1. amorphous SiO2 with 4.1 OH per nm², reaction O-H* + Ru(tmm)(CO)3 → O-Ru(CO)3(tmm·H)* (Ru(tmm)(CO)3 = tricarbonyl(trimethylenemethane)ruthenium) at a full inhibitor layer of (dimethylamino)trimethylsilane (bound by SiMe3(NMe2) + H* → SiC3H9* + C2H7N; 2.8 per nm²), 1.45 nm² cell: r²SCAN+rVV10 (remark: not checked against measurements; an unconfirmed saddle; one patch of a glass that a learned potential made; the slab has a lower form) transition-state energy relative to the separated reactants 2.37 eV, activation barrier from the adsorbed state 2.90 eV, change in transition-state energy on inhibition, inhibited minus uninhibited, most favourable site on each surface 2.20 eV
2. amorphous Si3N4, surface groups: 4.3 NH2/nm² + 4.3 NH/nm², reaction N-H* + MoCl5 → N-MoCl4* + HCl at a full inhibitor layer of pivalic acid (bound by tBuCOOH + NH2* → C5H9O2* + NH3; 3.4 per nm²), in-plane cell area 1.16 nm²: rev-vdW-DF2//r²SCAN+rVV10 (remark: not checked against measurements; from a constrained structure, not a true saddle; its edge-sharing tetrahedra may be unusually reactive; one patch of a glass that a learned potential made; the slab has a lower form) transition-state energy relative to the separated reactants 5.25 eV, activation barrier from the adsorbed state 5.74 eV, change in transition-state energy on inhibition, inhibited minus uninhibited, most favourable site on each surface 6.09 eV
3. amorphous Al2O3 with 7.2 OH per nm², reaction [C4H10O3P]* + Ru(tmm)(CO)3 → [C4H10O3P]Ru(tmm)(CO)2* + CO (Ru(tmm)(CO)3 = tricarbonyl(trimethylenemethane)ruthenium) at a full inhibitor layer of butylphosphonic acid (bound by BuPO3H2 + OH* → PC4H10O3* + H2O; 5.4 per nm²), less one molecule per cell,, 1.11 nm² cell: ωB97M-V//r²SCAN+rVV10 (remark: not checked against measurements; one patch of a glass that a learned potential made; the reference layer relaxed to a lower form; the slab has a lower form) transition-state energy relative to the separated reactants 0.90 eV, activation barrier from the adsorbed state 1.56 eV, final-state energy with products adsorbed, relative to reactants at infinite separation 0.59 eV, overall reaction energy, separated reactants to separated products 0.86 eV
4. clean Ru(0001), reaction HfCp(NMe2)3 → C11H22HfN3* + H* (by C-H scission; HfCp(NMe2)3 = (cyclopentadienyl)tris(dimethylamido)hafnium) at a full inhibitor layer of methanesulfonic acid (bound by MeSO3H → CH3SO3* + ½ H2; 5.7 per nm²), less one molecule per cell,, in-plane cell area 1.57 nm²: r²SCAN+rVV10 (remark: not checked against measurements; the inhibitors move aside, over an unknown barrier) transition-state energy relative to the separated reactants 0.57 eV, activation barrier from the adsorbed state 1.28 eV, change in transition-state energy on inhibition, inhibited minus uninhibited, most favourable site on each surface 3.62 eV